PBEsol on rescaled r²SCAN geometries predicts that a freestanding 3.11-nm-thick (111)-oriented thin film of Ir (iridium) (space group Fm-3m, no. 225) (slab of 14 atomic layers, ordered O adlayer (7.8 atoms/nm²) on the top surface, 300 K, transport along [10-1]) (remark: not checked against measurements) has a ballistic conductance per width (Fermi level shifted by -0.2 eV) of 57.1 G₀/nm, a ballistic conductance per width (Fermi level shifted by -0.1 eV) of 57.1 G₀/nm, a ballistic conductance per width (Fermi level shifted by +0.1 eV) of 56.2 G₀/nm and a ballistic conductance per width (Fermi level shifted by +0.2 eV) of 55.8 G₀/nm.
RPBE on rescaled r²SCAN geometries predicts that a free-standing 0.71 nm thick (111) film of Al3Sc (space group Pm-3m) (3 atomic layers, with 3.5 N atoms/nm² adsorbed in an ordered layer on the top face, 300 K, current along [10-1]) (remark: not checked against measurements) has a ballistic conductance per width of 3.70 G₀/nm, a ballistic conductance per cross-sectional area of 0.400 ×10¹⁵ S/m², a ratio to the bulk's ballistic conductance per area of 0.712, a ratio to the bulk's conductivity (at the same constant relaxation time) of 0.320 and a ratio to the clean film's ballistic conductance (along the same crystal direction) of 1.14.
PBEsol predicts that a freestanding 1.8-nm-thick (111)-oriented thin film of Co (cobalt) (space group Fm-3m, no. 225) (9 monolayers, 300 K, transport along [10-1]) (remark: not checked against measurements; a lower magnetic state may have been missed) has a ballistic conductance per width (Fermi level shifted by -0.2 eV) of 27.7 G₀/nm, a ballistic conductance per width (Fermi level shifted by -0.1 eV) of 28.5 G₀/nm, a ballistic conductance per width (Fermi level shifted by +0.1 eV) of 31.3 G₀/nm and a ballistic conductance per width (Fermi level shifted by +0.2 eV) of 32.4 G₀/nm.
RPBE on rescaled r²SCAN geometries gives a freestanding 0.5-nm-thick (100)-oriented thin film of TaP (tantalum phosphide) (space group I41md, no. 109) (3 monolayers, 300 K, transport along [010]) (remark: not checked against measurements) a ballistic conductance per width (Fermi level shifted by -0.2 eV) of 3.06 G₀/nm, a ballistic conductance per width (Fermi level shifted by -0.1 eV) of 3.06 G₀/nm, a ballistic conductance per width (Fermi level shifted by +0.1 eV) of 2.92 G₀/nm and a ballistic conductance per width (Fermi level shifted by +0.2 eV) of 3.60 G₀/nm.
r2SCAN gives a free-standing 4.98 nm thick (111) film of Ag (space group Fm-3m) (21 atomic layers, 300 K, current along [1-21]) (remark: not checked against measurements) a ballistic conductance per width (Fermi level shifted by -0.2 eV) of 53.1 G₀/nm, a ballistic conductance per width (Fermi level shifted by -0.1 eV) of 53.3 G₀/nm, a ballistic conductance per width (Fermi level shifted by +0.1 eV) of 54.1 G₀/nm and a ballistic conductance per width (Fermi level shifted by +0.2 eV) of 54.4 G₀/nm.
RPBE on rescaled r²SCAN geometries gives a freestanding 0.22-nm-thick (0001)-oriented thin film of NbSi2 (niobium disilicide) (space group P6222, no. 180) (1 atom thick, at 300 K, current in the [11-20] direction) (remark: not checked against measurements) a ballistic conductance per width of 5.09 G₀/nm, a ballistic conductance per cross-sectional area of 1.78 ×10¹⁵ S/m², a ratio to the bulk's ballistic conductance per area of 5.03, a ratio to the bulk's conductivity (at the same constant relaxation time) of 8.29 and a share of the ballistic conductance in the majority spin channel of 52 %.
PBEsol + non-self-consistent spin-orbit coupling on rescaled r²SCAN geometries predicts that a free-standing 0.7 nm thick (10-10) film of Ru (space group P63/mmc) (6 atomic layers, both faces Ru-terminated and cut 0.78 Å above the next layer, 300 K, current along [1-210]) (remark: not checked against measurements; functionals differ widely on its moments) has a ballistic conductance per width of 16.0 G₀/nm, a ballistic conductance per cross-sectional area of 1.77 ×10¹⁵ S/m², a ratio to the bulk's ballistic conductance per area of 1.22 and a ratio to the bulk's conductivity (at the same constant relaxation time) of 0.780.
RPBE on rescaled r²SCAN geometries predicts that a freestanding 1.17-nm-thick (001)-oriented thin film of MoSi2 (molybdenum disilicide) (space group I4/mmm, no. 139) (9 atomic planes, both sides ending in Si 1.29 Å above the adjacent Mo plane as cut, ordered O overlayer adsorbed on the upper side at 9.7 atoms nm⁻², current in the [010] direction at 300 K) (remark: not checked against measurements; partly reconstructed from the ideal cut) has a ballistic conductance per width (Fermi level shifted by -0.2 eV) of 4.85 G₀/nm, a ballistic conductance per width (Fermi level shifted by -0.1 eV) of 3.57 G₀/nm, a ballistic conductance per width (Fermi level shifted by +0.1 eV) of 4.96 G₀/nm and a ballistic conductance per width (Fermi level shifted by +0.2 eV) of 5.99 G₀/nm.
r2SCAN predicts that a free-standing 0.67 nm thick (010) film of NiSi (space group Pnma) (4 atomic layers, 300 K, current along [001]) (remark: not checked against measurements) has a ballistic conductance per width (Fermi level shifted by -0.2 eV) of 4.09 G₀/nm, a ballistic conductance per width (Fermi level shifted by -0.1 eV) of 3.80 G₀/nm, a ballistic conductance per width (Fermi level shifted by +0.1 eV) of 4.29 G₀/nm and a ballistic conductance per width (Fermi level shifted by +0.2 eV) of 4.41 G₀/nm.
RPBE on rescaled r²SCAN geometries predicts that a freestanding 1.76-nm-thick (001)-oriented thin film of TaAs (tantalum arsenide) (space group I41md, no. 109) (asymmetric slab of 12 atomic layers, Ta-terminated top surface, T = 300 K, transport along the lower-conductivity in-plane <100> direction) (remark: not checked against measurements) has a ballistic conductance per width (Fermi level shifted by -0.2 eV) of 8.41 G₀/nm, a ballistic conductance per width (Fermi level shifted by -0.1 eV) of 7.26 G₀/nm, a ballistic conductance per width (Fermi level shifted by +0.1 eV) of 4.46 G₀/nm and a ballistic conductance per width (Fermi level shifted by +0.2 eV) of 3.74 G₀/nm.
r2SCAN gives a freestanding 0.61-nm-thick (111)-oriented thin film of CoSi2 (cobalt disilicide) (space group Fm-3m, no. 225) (6 atomic planes, both sides ending in Si 0.77 Å above the adjacent Co plane as cut, ordered O overlayer adsorbed on the upper side at 8.2 atoms nm⁻², current in the [10-1] direction at 300 K) (remark: not checked against measurements) a ballistic conductance per width (Fermi level shifted by -0.2 eV) of 4.74 G₀/nm, a ballistic conductance per width (Fermi level shifted by -0.1 eV) of 6.22 G₀/nm, a ballistic conductance per width (Fermi level shifted by +0.1 eV) of 5.35 G₀/nm and a ballistic conductance per width (Fermi level shifted by +0.2 eV) of 4.81 G₀/nm.
r2SCAN predicts that a freestanding 1.33-nm-thick (100)-oriented thin film of Rh (metallic rhodium) (space group Fm-3m, no. 225) (7 monolayers, 300 K, transport along [001]) (remark: not checked against measurements) has a ballistic conductance per width of 31.2 G₀/nm, a ballistic conductance per cross-sectional area of 1.82 ×10¹⁵ S/m², a ratio to the bulk's ballistic conductance per area of 0.765 and a ratio to the bulk's conductivity (at the same constant relaxation time) of 0.593.
r2SCAN gives a freestanding 0.63-nm-thick (100)-oriented thin film of Mo (molybdenum) (space group Im-3m, no. 229) (slab of 4 atomic layers, ordered F adlayer (10.1 atoms/nm²) on the top surface, 300 K, transport along [011]) (remark: not checked against measurements) a ballistic conductance per width (Fermi level shifted by -0.2 eV) of 7.91 G₀/nm, a ballistic conductance per width (Fermi level shifted by -0.1 eV) of 6.80 G₀/nm, a ballistic conductance per width (Fermi level shifted by +0.1 eV) of 6.63 G₀/nm and a ballistic conductance per width (Fermi level shifted by +0.2 eV) of 6.91 G₀/nm.
RPBE on rescaled r²SCAN geometries predicts that a freestanding 0.65-nm-thick (100)-oriented thin film of TiSi (titanium monosilicide) (space group Pnma, no. 62) (slab of 8 atomic planes cleaved to leave Ti 0.86 Å above the underlying Si plane on each face, conduction along [001] at 300 K) (remark: not checked against measurements; very sensitive to the Fermi level) has a ballistic conductance per width of 0.682 G₀/nm, a ballistic conductance per cross-sectional area of 0.0804 ×10¹⁵ S/m², a ratio to the bulk's ballistic conductance per area of 0.342 and a ratio to the bulk's conductivity (at the same constant relaxation time) of 0.149.
RPBE on rescaled r²SCAN geometries predicts that a freestanding 1.9-nm-thick (100)-oriented thin film of RuSi (ruthenium monosilicide) (space group Pm-3m, no. 221) (13-atomic-layer slab, Si termination on both surfaces, 300 K, current ∥ [010]) (remark: not checked against measurements) has a ballistic conductance per width of 16.2 G₀/nm, a ballistic conductance per cross-sectional area of 0.656 ×10¹⁵ S/m², a ratio to the bulk's ballistic conductance per area of 1.48 and a ratio to the bulk's conductivity (at the same constant relaxation time) of 0.802.
RPBE on rescaled r²SCAN geometries predicts that a free-standing 0.68 nm thick (110) film of WSi2 (space group I4/mmm) (3 atomic layers, with 5.6 N atoms/nm² adsorbed in an ordered layer on the top face, 300 K, current along [1-10]) (remark: not checked against measurements) has a ballistic conductance per width (Fermi level shifted by -0.2 eV) of 5.16 G₀/nm, a ballistic conductance per width (Fermi level shifted by -0.1 eV) of 5.28 G₀/nm, a ballistic conductance per width (Fermi level shifted by +0.1 eV) of 5.47 G₀/nm and a ballistic conductance per width (Fermi level shifted by +0.2 eV) of 4.79 G₀/nm.
r2SCAN gives a freestanding 2.19-nm-thick (100)-oriented thin film of PtAl (space group P213, no. 198) (thickness: 18 atomic layers, termination on both faces: Al/Pt cut 0.92 Å above the next Al/Pt layer, temperature: 300 K, current direction: less conductive in-plane <100>) (remark: not checked against measurements) a ballistic conductance per width of 5.42 G₀/nm, a ballistic conductance per cross-sectional area of 0.191 ×10¹⁵ S/m², a ratio to the bulk's ballistic conductance per area of 0.946 and a ratio to the bulk's conductivity (at the same constant relaxation time) of 0.881.
RPBE on rescaled r²SCAN geometries gives a free-standing 0.4 nm thick (001) film of Mo2N (space group I41/amd) (6 atomic layers, 300 K, current along the more conductive in-plane <100> axis) (remark: not checked against measurements) a ballistic conductance per width of 4.81 G₀/nm, a ballistic conductance per cross-sectional area of 0.933 ×10¹⁵ S/m², a ratio to the bulk's ballistic conductance per area of 1.01 and a ratio to the bulk's conductivity (at the same constant relaxation time) of 1.40.
RPBE on rescaled PBEsol geometries predicts that a freestanding 1.36-nm-thick (111)-oriented thin film of Pt (platinum) (space group Fm-3m, no. 225) (6 monolayers, 300 K, transport along [1-21]) (remark: not checked against measurements) has a ballistic conductance per width of 29.9 G₀/nm, a ballistic conductance per cross-sectional area of 1.67 ×10¹⁵ S/m², a ratio to the bulk's ballistic conductance per area of 0.820 and a ratio to the bulk's conductivity (at the same constant relaxation time) of 0.748.
RPBE on rescaled r²SCAN geometries predicts that a freestanding 0.63-nm-thick (100)-oriented thin film of W (tungsten) (space group Im-3m, no. 229) (4 monolayers, 300 K, transport along [011]) (remark: not checked against measurements; functionals differ widely on its moments) has a ballistic conductance per width of 8.21 G₀/nm, a ballistic conductance per cross-sectional area of 0.994 ×10¹⁵ S/m², a ratio to the bulk's ballistic conductance per area of 1.21 and a ratio to the bulk's conductivity (at the same constant relaxation time) of 0.543.
r2SCAN gives a free-standing 1.04 nm thick (100) film of RuAl (space group Pm-3m) (7 atomic layers, both faces Al-terminated, with 5.6 O atoms/nm² adsorbed in an ordered layer on the top face, 300 K, current along [010]) (remark: not checked against measurements) a ballistic conductance per width (Fermi level shifted by -0.2 eV) of 10.6 G₀/nm, a ballistic conductance per width (Fermi level shifted by -0.1 eV) of 9.37 G₀/nm, a ballistic conductance per width (Fermi level shifted by +0.1 eV) of 7.91 G₀/nm and a ballistic conductance per width (Fermi level shifted by +0.2 eV) of 7.64 G₀/nm.
r2SCAN predicts that a freestanding 0.38-nm-thick (110)-oriented thin film of NiSi2 (nickel disilicide) (space group Fm-3m, no. 225) (2 monolayers, 300 K, transport along [1-10]) (remark: not checked against measurements) has a ballistic conductance per width (Fermi level shifted by -0.2 eV) of 1.48 G₀/nm, a ballistic conductance per width (Fermi level shifted by -0.1 eV) of 1.56 G₀/nm, a ballistic conductance per width (Fermi level shifted by +0.1 eV) of 2.87 G₀/nm and a ballistic conductance per width (Fermi level shifted by +0.2 eV) of 3.53 G₀/nm.
RPBE on rescaled r²SCAN geometries gives a freestanding 2.32-nm-thick (100)-oriented thin film of Cu (copper) (space group Fm-3m, no. 225) (13 monolayers, 300 K, transport along [001]) (remark: not checked against measurements) a ballistic conductance per width of 31.4 G₀/nm, a ballistic conductance per cross-sectional area of 1.02 ×10¹⁵ S/m², a ratio to the bulk's ballistic conductance per area of 0.970 and a ratio to the bulk's conductivity (at the same constant relaxation time) of 0.944.
PBEsol on rescaled r²SCAN geometries predicts that a freestanding 1.05-nm-thick (110)-oriented thin film of RhAl (rhodium aluminide) (space group Pm-3m, no. 221) (slab of 5 atomic layers, ordered F adlayer (8 atoms/nm²) on the top surface, 300 K, transport along [001]) (remark: not checked against measurements) has a ballistic conductance per width (Fermi level shifted by -0.2 eV) of 9.73 G₀/nm, a ballistic conductance per width (Fermi level shifted by -0.1 eV) of 8.91 G₀/nm, a ballistic conductance per width (Fermi level shifted by +0.1 eV) of 6.90 G₀/nm and a ballistic conductance per width (Fermi level shifted by +0.2 eV) of 6.55 G₀/nm.